Calculated properties

Q: What does transition-state theory on rev-vdW-DF2//r2SCAN+rVV10 give for the ligand transfer F* + B(CH3)3 → CH3* + BF(CH3)2, which hands CH3 to a top Zr atom (originally bonded to 6 F) on β-ZrF4(-111) (1.80 nm² cell) (remark: r2SCAN+rVV10 missed its lab check on barriers; a lower path may exist; the products lie above the transition state)?
A: The log10 of the rate of crossing the barrier in s⁻¹ (from the gas at 1 Torr, per free site, 150 °C) is -10.7, the log10 of the rate of crossing the barrier in s⁻¹ (from the gas at 1 Torr, per free site, 250 °C) is -8.7, the log10 of the rate of crossing the barrier in s⁻¹ (from the gas at 1 Torr, per free site, 350 °C) is -7.3, the log10 of the rate constant of crossing the barrier in s⁻¹ (from the adsorbed state, 150 °C) is -2.0, the log10 of the rate constant of crossing the barrier in s⁻¹ (from the adsorbed state, 250 °C) is 0.4 and the log10 of the rate constant of crossing the barrier in s⁻¹ (from the adsorbed state, 350 °C) is 2.0.

Q: What does transition-state theory on r2SCAN+rVV10 give for the etch step Br2(g) → Br (on a further H) + Br (on the site's own Ge and its neighbour Ge), with the surface's Ge-Ge (the named bond) and Ge-H parted, which frees HBr (the first reaction of Br2 near the Ge-Ge dimer bond of (*Ge)2(*GeH)GeBr) on Ge(100)-(2×1), with one H on each dimer atom (1.28 nm² cell) (remark: this method missed its lab check on barriers; another bond may react more easily)?
A: The log10 of the rate of crossing the barrier in s⁻¹ (from the gas at 1 Torr, per free site, 25 °C) is 2.8, the log10 of the rate of crossing the barrier in s⁻¹ (from the gas at 1 Torr, per free site, 250 °C) is 2.6, the log10 of the rate of crossing the barrier in s⁻¹ (from the gas at 1 Torr, per free site, 600 °C) is 2.6, the log10 of the rate constant of crossing the barrier in s⁻¹ (from the adsorbed state, 25 °C) is 6.6, the log10 of the rate constant of crossing the barrier in s⁻¹ (from the adsorbed state, 250 °C) is 9.1 and the log10 of the rate constant of crossing the barrier in s⁻¹ (from the adsorbed state, 600 °C) is 10.4.

Task: estimate the transition-state theory on HSE06-D3(BJ)//r2SCAN+rVV10 result for the ligand transfer Cl* + Hhfac → hfac* + HCl, which hands hfac to the added Co atom (originally bonded to 4 Cl) on CoCl2(10-14) carrying one additional CoCl2 formula unit (in-plane supercell area: 1.49 nm2) (remark: r2SCAN+rVV10 missed its lab check on barriers; a higher saddle may lie on the way).
Answer: log10 of the rate of crossing the barrier in s⁻¹ (from the gas at 1 Torr, per free site, 150 °C) 3.8, log10 of the rate of crossing the barrier in s⁻¹ (from the gas at 1 Torr, per free site, 250 °C) 2.9, log10 of the rate of crossing the barrier in s⁻¹ (from the gas at 1 Torr, per free site, 350 °C) 2.3, log10 of the rate constant of crossing the barrier in s⁻¹ (from the adsorbed state, 150 °C) 7.3, log10 of the rate constant of crossing the barrier in s⁻¹ (from the adsorbed state, 250 °C) 8.4 and log10 of the rate constant of crossing the barrier in s⁻¹ (from the adsorbed state, 350 °C) 9.1

Q: What does transition-state theory on RPBE//r2SCAN+rVV10 give for the ligand transfer F* + TiCl4 → Cl* + TiFCl3, which hands Cl to a top Al atom (originally bonded to 5 F) on amorphous AlF3 (1.39 nm² cell) (remark: r2SCAN+rVV10 missed its lab check on barriers; a lower path may exist; one site of one small amorphous model; the barrier may be largely the molecule's release from another site)?
A: The log10 of the rate of crossing the barrier in s⁻¹ (from the gas at 1 Torr, per free site, 150 °C) is -7.2, the log10 of the rate of crossing the barrier in s⁻¹ (from the gas at 1 Torr, per free site, 250 °C) is -5.7 and the log10 of the rate of crossing the barrier in s⁻¹ (from the gas at 1 Torr, per free site, 350 °C) is -4.6.

Q: What does transition-state theory on r2SCAN+rVV10 give for the reaction Si2H6(g) → SiH3* + SiH3* (dissociative adsorption; SiH3 goes to the Ga atom and SiH3 to the As atom) at two top atoms that face each other across a trough (bare Ga and bare As) on clean (110) face of GaAs (1.35 nm² simulation cell) (remark: this method missed its lab check on barriers)?
A: The log10 of the rate of crossing the barrier in s⁻¹ (from the gas at 1 Torr, per free site, 400 °C) is -6.3, the log10 of the rate of crossing the barrier in s⁻¹ (from the gas at 1 Torr, per free site, 550 °C) is -4.8, the log10 of the rate of crossing the barrier in s⁻¹ (from the gas at 1 Torr, per free site, 700 °C) is -3.8, the log10 of the rate constant of crossing the barrier in s⁻¹ (from the adsorbed state, 400 °C) is 0.3, the log10 of the rate constant of crossing the barrier in s⁻¹ (from the adsorbed state, 550 °C) is 2.5 and the log10 of the rate constant of crossing the barrier in s⁻¹ (from the adsorbed state, 700 °C) is 4.0.

Task: estimate the transition-state theory on RPBE//r2SCAN+rVV10 result for the reaction N-SiH2(NHtBu)* + H → N-SiH(NHtBu)* + H2 (hydrogen abstraction by a radical; following N-H* + SiH2(NHtBu)2 → N-SiH2(NHtBu)* + tBuNH2; the grafted Si is bonded to one NH of the surface) on β-Si3N4(0001) terminated with 6.0 NH2 and 6.0 NH groups per nm² (computational cell spanning 1.50 nm^2) (remark: not checked against measurements).
Answer: log10 of the rate of crossing the barrier in s⁻¹ (from the gas at 1 Torr, per free site, 100 °C) 4.1, log10 of the rate of crossing the barrier in s⁻¹ (from the gas at 1 Torr, per free site, 200 °C) 4.4, log10 of the rate of crossing the barrier in s⁻¹ (from the gas at 1 Torr, per free site, 300 °C) 4.6 and log10 of the rate of crossing the barrier in s⁻¹ (from the gas at 1 Torr, per free site, 400 °C) 4.7

Q: What does transition-state theory on r2SCAN+rVV10 give for the reaction SiH2Cl2(g) → SiH2Cl* + Cl* (dissociative adsorption) at two top atoms that face each other across a trough (bare Si and bare Si) on otherwise hydrogen-terminated Si(110) surface (1.25 nm² simulation cell) (remark: this method missed its lab check on barriers; a lower path may exist)?
A: The log10 of the rate of crossing the barrier in s⁻¹ (from the gas at 1 Torr, per free site, 400 °C) is 0.2, the log10 of the rate of crossing the barrier in s⁻¹ (from the gas at 1 Torr, per free site, 600 °C) is 0.6, the log10 of the rate of crossing the barrier in s⁻¹ (from the gas at 1 Torr, per free site, 800 °C) is 0.9, the log10 of the rate of crossing the barrier in s⁻¹ (from the gas at 1 Torr, per free site, 1000 °C) is 1.1, the log10 of the rate constant of crossing the barrier in s⁻¹ (from the adsorbed state, 400 °C) is 8.7 and the log10 of the rate constant of crossing the barrier in s⁻¹ (from the adsorbed state, 600 °C) is 9.4.

Q: What does transition-state theory on r2SCAN+rVV10 give for the reaction O-Mn(C5H5)* + NH3 → O-Mn(NH2)* + CpH (co-reactant's ligand exchange; following O-H* + MnCp2 → O-Mn(C5H5)* + CpH; the grafted Mn is bonded to one O and one OH of the surface) on silanol-terminated SiO2(101) in the α-cristobalite structure, αOH = 4.9 OH/nm² (single silanols only) (1.63 nm² simulation cell) (remark: this method missed its lab check on barriers; the products lie above the transition state; the reference surface isn't in its lowest form)?
A: The log10 of the rate of crossing the barrier in s⁻¹ (from the gas at 1 Torr, per free site, 200 °C) is -0.7, the log10 of the rate of crossing the barrier in s⁻¹ (from the gas at 1 Torr, per free site, 300 °C) is -0.2, the log10 of the rate of crossing the barrier in s⁻¹ (from the gas at 1 Torr, per free site, 400 °C) is 0.2, the log10 of the rate constant of crossing the barrier in s⁻¹ (from the adsorbed state, 100 °C) is -3.5, the log10 of the rate constant of crossing the barrier in s⁻¹ (from the adsorbed state, 200 °C) is -0.2 and the log10 of the rate constant of crossing the barrier in s⁻¹ (from the adsorbed state, 300 °C) is 2.0.

Q: What does transition-state theory on rev-vdW-DF2//r2SCAN+rVV10 give for the etch step (*Ge)2(*SiH)Ge• + HCl(g) → (*Ge)2(*SiH)GeCl + H(g) (the dangling bond taking Cl from HCl) on (100)-oriented Si0.5Ge0.5 with a 2×1 surface whose dimer atoms each carry one H (lateral cell size: 1.22 nm²) (remark: r2SCAN+rVV10 missed its lab check on barriers; one random arrangement of the alloy; semilocal DFT tends to lower or remove radicals' barriers)?
A: The log10 of the rate of crossing the barrier in s⁻¹ (from the gas at 1 Torr, per free site, 25 °C) is -8.5, the log10 of the rate of crossing the barrier in s⁻¹ (from the gas at 1 Torr, per free site, 250 °C) is -3.0, the log10 of the rate of crossing the barrier in s⁻¹ (from the gas at 1 Torr, per free site, 600 °C) is 0.2, the log10 of the rate constant of crossing the barrier in s⁻¹ (from the adsorbed state, 25 °C) is -2.9 and the log10 of the rate constant of crossing the barrier in s⁻¹ (from the adsorbed state, 250 °C) is 4.1.

Q: What does transition-state theory on ωB97M-V//r2SCAN+rVV10 give for the etch step Br2(g) → Br (on 1 S) + Br (on 2 Zn) (Br2 breaking its Br-Br bond) on zinc blende ZnS(110), unpassivated (in-plane supercell area: 1.22 nm2) (remark: not checked against measurements; a lower path may exist)?
A: The log10 of the rate of crossing the barrier in s⁻¹ (from the gas at 1 Torr, per free site, 600 °C) is 4.3.

Task: estimate the transition-state theory on rev-vdW-DF2//r2SCAN+rVV10 result for the ligand transfer F* + HI → I* + HF, which hands I to a top In atom (originally bonded to 6 F) on InF3(01-12) (1.17 nm² cell) (remark: r2SCAN+rVV10 missed its lab check on barriers).
Answer: log10 of the rate of crossing the barrier in s⁻¹ (from the gas at 1 Torr, per free site, 350 °C) 4.4, log10 of the rate constant of crossing the barrier in s⁻¹ (from the adsorbed state, 150 °C) 11.2, log10 of the rate constant of crossing the barrier in s⁻¹ (from the adsorbed state, 250 °C) 11.5 and log10 of the rate constant of crossing the barrier in s⁻¹ (from the adsorbed state, 350 °C) 11.7

Task: estimate the transition-state theory on rev-vdW-DF2//r2SCAN+rVV10 result for the reaction O-H* + SnCl2 → O-SnCl* + HCl (first ligand exchange) on hydroxylated rutile-SnO2(110) carrying 4.7 terminal OH nm⁻² and 4.7 bridging OH nm⁻² (1.29 nm² simulation cell) (remark: r2SCAN+rVV10 missed its lab check on barriers; a lower path may exist; sensitive to the slab's thickness; the products lie above the transition state).
Answer: log10 of the rate of crossing the barrier in s⁻¹ (from the gas at 1 Torr, per free site, 300 °C) 3.3 and log10 of the rate of crossing the barrier in s⁻¹ (from the gas at 1 Torr, per free site, 400 °C) 3.0